Calculated properties

- Ge(100)-(2×1)-H phase with all dimers doubly occupied as H–Ge–Ge–H, band of the rock of CH3 bonded to N (the 3rd highest in wavenumber of 3 such; 6 modes per cell) at the reacting site after the step Ge-H* + Hf(NMe2)4 → Ge-Hf(NMe2)3* + HNMe2, lateral cell size 1.3 nm²: PBEsol (remark: not checked against measurements; the product may have lower forms) out-of-plane IR intensity per cell 0.6 km/mol
- non-crystalline In–Ga–Zn oxide with [In]:[Ga]:[Zn] = 4:1:1, O atom (bonded to 4 In; 3.34 Å from the defect) at an O vacancy with one H 4.0 Å away (charge -1; as H on metal; the missing O was bonded to 4 In; the metals nearest to the vacant site are In at 1.7 Å, In at 1.9 Å, In at 2.0 Å, Zn at 3.7 Å and Ga at 3.8 Å): LAK on r2SCAN geometries (remark: such values missed their lab check; a learned potential made the glass; metals trap two of the electrons, and in HSE06 such forms are almost never as stable as charge +1) oxygen-17 quadrupolar coupling C_Q 1.52 MHz
- Al [Fm-3m], Co migration by the vacancy mechanism, on Al's site, paired with a vacancy of Al: r2SCAN (remark: this method missed its lab check on differences between solutes) intrinsic diffusion activation energy (equilibrium vacancies) 2.07 eV, diffusion activation energy at constant vacancy concentration 1.34 eV
- diffusion of the Si vacancy along the coincidence interface of tetragonal MoSi2(110) with Ti-terminated TiN(111), matched at 4:9 surface cells, rotated by 0.1°, TiN strained by 0.9% and 0.6%: RPBE (remark: the same calculation in r2SCAN missed its lab check; an idealized interface) defect segregation energy, E_seg, from the MoSi2 bulk to the boundary (negative for attraction) -0.90 eV
- Mg-substituted rocksalt SrO (2 Mg_Sr per 16-f.u. cell), monoclinic Cm, one special quasirandom structure, stress-free, pseudocubic axes a ≤ b ≤ c: PBEsol on r2SCAN+rVV10 geometries (remark: not checked against measurements) mean Born dynamical charge of magnesium in the a direction 2.18 e, average Born dynamical charge of Mg along b 2.05 e, average Born effective charge of Mg along the c axis 2.05 e, mean Born dynamical charge of strontium in the a direction 2.45 e, average Born dynamical charge of Sr along b 2.44 e, average Born effective charge of Sr along the c axis 2.44 e
- α-alumina [R-3c], Ga-La pair (GaAl–LaAl), charge +1, spin 1/2, about C1 symmetry, nucleus: Al with 6 O at 1.79 to 2.04 Å, 2.0 Å from the atom with the most spin: DD-PBE0 on HSE06 geometries quadrupole coupling constant CQ(²⁷Al) 5.52 MHz, spin density integrated over the atom's Voronoi cell -0.008 electrons
- a single Ir adatom on Ag(111) under 3% of biaxial tension: RPBE (remark: not checked against measurements; the search for paths was incomplete; a saddle lies slightly off the traced path; functionals disagree on its spin) adatom migration barrier for hopping in the most favourable direction 0.079 eV, exchange diffusion barrier with a surface atom 0.153 eV
- bare (111)-oriented iridium surface, ordered monolayer of the thiol C11H24OS (R-SH → RS* + ½ H2, R = 11-hydroxyundecyl), 1-molecule cell, 3.93 molecules/nm²: rev-vdW-DF2 (remark: this kind of calculation missed its lab check) height of the monolayer's topmost atom above that of the uncoated surface, excluding hydrogen atoms 12.5 Å
- In0.5Ga0.5As(110) surface carrying 2.7 adsorbed chlorine atoms per nm², with no adsorbates beforehand, lateral cell area of 1.46 nm²: r2SCAN+rVV10 (remark: a rebuilt layer, which a real surface needn't reach; the alloy is an ordered stand-in; this method missed its lab check on level shifts) highest occupied state of the slab's upper half relative to the vacuum level -6.09 eV, LUMO level of the upper half of the slab relative to vacuum -4.89 eV
- non-crystalline In–Ga–Zn oxide with [In]:[Ga]:[Zn] = 2:1:3, O atom (bonded to 4 In; 2.71 Å from the defect) at an O vacancy holding one H (charge -1; as H on metal; the missing O was bonded to 2 In and 2 Zn; nearest metals In at 2.2 Å, In at 2.3 Å, Zn at 2.4 Å, Ga at 2.9 Å and Zn at 3.0 Å): r2SCAN (remark: not checked against measurements; a learned potential made the glass; it may ionize in a larger cell; metals trap two of the electrons, and in HSE06 such forms are almost never as stable as charge +1; without the cell's charged background, about 0.2 eV higher per unit of positive charge; with the core hole its sign may differ) ΔEB(O 1s, initial state) with respect to the pristine-film O average 0.10 eV, change in the atom's initial-state O 1s binding energy on introducing the defect -0.06 eV
- solid Mo(C11H19N2)2(NtBu)Cl2 (C11H19N2 has SMILES CC(C)(C)c1cc(C(C)(C)C)[n-]n1), molecular crystal, space group P21/c, 4 formula units per primitive cell, an ordered model of a disordered crystal: rev-vdW-DF2 (remark: this method missed its lab check on differences between like compounds; this functional's sublimation energies depend on the pseudopotentials) magnitude of the static lattice energy (vibrations neglected) 168.1 kJ/mol, Δ_subH at 298 K (approximated by static Δ_subE − 2RT) 163.1 kJ/mol, E_coh (relative to isolated molecules at the in-crystal geometry) 179.3 kJ/mol, energy change upon gas-phase geometry optimization of a molecule extracted from the crystal -11.2 kJ/mol
- gaseous CrCp2, name: bis(cyclopentadienyl)chromium: G0W0@ωB97X-D3(BJ)//ωB97X-D3(BJ) (remark: not checked against measurements) EB of occupied level 7 (numbered from the HOMO, degenerate levels grouped) 9.3 eV, EB of occupied level 8 (numbered from the HOMO, degenerate levels grouped) 12.4 eV, EB of occupied level 9 (numbered from the HOMO, degenerate levels grouped) 13.0 eV, EB of occupied level 10 (numbered from the HOMO, degenerate levels grouped) 13.6 eV, EB of occupied level 11 (numbered from the HOMO, degenerate levels grouped) 13.7 eV, EB of occupied level 12 (numbered from the HOMO, degenerate levels grouped) 17.4 eV
- bare (111)-oriented nickel surface, ordered monolayer of the sulfonic acid C12H26O3S (R-SO3H → RSO3* + ½ H2, R = dodecyl), 1-molecule cell, 3.21 molecules/nm²: optB88-vdW on rev-vdW-DF2 geometries (remark: this kind of calculation missed its lab check; such changes were mostly too negative; noisy by about 0.05 eV) work function change upon coating 0.12 eV
- gas-phase dissociative ionization e⁻ + MnCp(CO)(CNMe) → MnCp(CO)⁺ + CNMe + 2 e⁻, CNMe: methyl isocyanide: B2GP-PLYP-D3(BJ)//ωB97X-D3(BJ) (remark: not checked against measurements; a ground state's spin is unsure; spin-contaminated) 0 K thermochemical threshold energy 7.11 eV
- ferroelectric Pca21-phase ZrO2 with uncompensated V_O (1.56% of O sites), clamping: polar-phase (001) plane at -2% biaxial strain, orientation: lowest in energy for this phase, cell: Zr32O63: LDA (remark: not checked against measurements) total energy difference with respect to the Pca2_1 ferroelectric film -22.6 meV per formula unit
- gaseous Rh(cyclo[CH2CHCHCHCHCH])(EtCp): ωB97M-V//ωB97X-D3(BJ) 2S + 1 of the lowest-energy spin state 2